{"compound": "PbZnSSe", "space_group": "P4/mmm", "system": "at 2 GPa", "method": "DFT-r2SCAN", "calculated energy gap [eV]": 0.00}
{"compound": "InAgCl4", "space_group": "C2/m, monoclinic", "system": "(100) in-plane biaxial strain of -0.75%", "method": "LDA (VWN)", "calculated energy gap [eV]": 1.59}